DFT results

Q: What does r2SCAN give for Ti on Si's site at the 90° Shockley partial in Si (space group Fd-3m) (Burgers vector 1/6⟨112⟩, line along ⟨110⟩, glide plane (111), core structure: glide set, with the single-period reconstruction, one defect per 15.4 Å of line) (remark: this method missed its lab check; the clean core has a lower form, which was corrected for)?
A: The defect–dislocation interaction energy, attraction counted as positive, Fermi energy 0.08 eV above the valence band edge is 1.45 eV and the defect–dislocation interaction energy, attraction counted as positive, Fermi energy 0.59 eV above the valence band edge is 1.45 eV.